First-principles data

Crystal; Symmetry; Case; Method; Result
Na8Zr18N27; P-3m1; -; r²SCAN; "modulus of rigidity (G) 79 GPa; modulus of elasticity 196 GPa"
InI; Cmcm; H interstitial defect; the study of a defect (r²SCAN, against HSE06's band edges, with one trapped carrier's self-interaction removed); mid-gap defect formation energy in the most favourable chemical-potential limit 1.64 eV